At the DFT-r2SCAN level, Eu2(C2O4)(HPO3)2·4H2O (P-1) shows a net magnetic moment of 0.20 μB/atom.

According to DFT-r2SCAN, MgCoIn₄ (Pmma, #51) has a net magnetic moment of 0.00 μB/atom.